- gas-phase dissociative ionization e⁻ + SiMeCl2 → SiCl2 + CH3⁺ + 2 e⁻: CCSD(T)//ωB97X-D3(BJ) (remark: not checked against measurements) thermochemical reaction threshold ΔE(0 K) 11.80 eV
- amorphous SiO2 bearing 4.1 OH groups per square nanometer, Al atom (in CH3Al; bonded to C, and to 2 O of the surface) of the adsorbed product of the step O-H* + O-AlMe2* → (O)2AlMe* + CH4 (earlier: AlMe3 monomer binds at O-H and loses Me as CH4), θ = 0.69 nm⁻²: r2SCAN ΔSCF on r2SCAN+rVV10 geometries (remark: its lab check passed, but had no case like this; one small patch, and a learned potential made the glass; the surface is metastable, as it has a lower form; its calibration, in a metal, may not carry over; the product may have lower forms) Al 2p3/2 BE (vs. E_vac of the adsorbate-free surface, one-point calibration to experiment) 80.76 eV
- amorphous In-Ga-Zn-O (In:Ga:Zn = 5:1:3), hydroxyl's O at interstitial H (charge -1; with two electrons trapped on metals): r2SCAN ΔSCF (remark: a learned potential made the glass; without the cell's charged background, about 0.2 eV higher per unit of positive charge; most sites may ionize in a larger cell; some sites aren't minima in HSE06; most sites include a lasting rearrangement of the glass; most sites are probably less stable than at charge +1) mean shift in O 1s core-electron binding energy (ΔCEBE) across 16 sites, measured from the oxygen average in the defect-free film 1.16 eV, minimum ΔEB(O 1s) over 16 sites, referenced to the mean for O in the defect-free film 0.29 eV, O 1s binding energy minus its mean over O atoms in the defect-free film, highest of 16 sites 2.03 eV, O 1s core-level shift (CLS) from the mean O 1s binding energy of the defect-free film, averaged over the 6 sites with 2 In and 1 Zn nearest neighbours 1.01 eV, ΔEB(O 1s) relative to the O average in the defect-free film (mean of the 3 sites coordinated to 3 In) 1.03 eV
- gas-phase dissociative ionization e⁻ + TiCp2Me2 → TiCp2Me + CH3⁺ + 2 e⁻: PBE0-D3(BJ)//ωB97X-D3(BJ) (remark: not checked against measurements) thermochemical reaction threshold ΔE(0 K) 11.63 eV
- adsorbed RhCl(CO) on Rh(111) with preadsorbed N at 6.0 atoms/nm², simulation cell of 1.01 nm² in the surface plane: rev-vdW-DF2 (remark: this method missed its lab check on clean surfaces; the layer has a lower arrangement that the search missed) E_f [Rh(s)/CH4(g)/H2O(g)/HCl(g)/H2(g) references] 1.12 eV, ΔΔE_ads vs. clean surface (positive = weaker binding) 0.70 eV
- gas-phase reaction Ni(C2H4)(CO)3 → Ni(C2H4)(CO)2 + CO: a collision-limit estimate on CCSD(T)//PBE0-D3(BJ) (remark: not checked against measurements) upper-bound log10 k(p→∞) at 200 °C, with k in s⁻¹ 8.4, upper-bound log10 k(p→∞) at 300 °C, with k in s⁻¹ 9.9, upper-bound log10 k(p→∞) at 400 °C, with k in s⁻¹ 11.0
- gaseous AlCl2(NEt2)⁺, doublet, cation of: dichloro(diethylamido)aluminium: ωB97X-D3(BJ) r(Al-Cl) (center to ligand) 2.041 Å, d(Al–N) 1.900 Å, ∠Cl–Al–Cl 133 degrees, angle between the Al–Cl and Al–N bonds 114 degrees
- the aqueous cleavage of the Si-O bond of SiF3-OSi(CH3)3 (a cluster model of a silylated oxide or low-k film) by OH⁻, 3 further explicit waters, etchant at 1 mol/L, associative path: PBE0-D3(BJ)/SMD//B3LYP-D4 (remark: this method missed its lab check) Δ‡G at 25 °C (greatest increase from the reactants or any preceding local minimum) 73.3 kJ mol⁻¹, log10 of the Eyring rate constant per bond (s⁻¹) at 25 °C and 1 M etchant -0.1